sulfur substituted on a Si site at the CSL interface between C54-type TiSi₂(001) and N-terminated TiN(111) (one solute in every 1.38 nm², 7:19 surface cells coincident, 4.2° twist, TiN lattice strained by -3.1% and -3.6%, axes ordered from a (shortest) to c (longest)) was studied in PBEsol (remark: not checked against measurements; an idealized interface, with no sites tried inside the TiN), where its segregation energy from a substitutional site in bulk TiSi2 (negative if bound) (most stable site) equals -0.45 eV.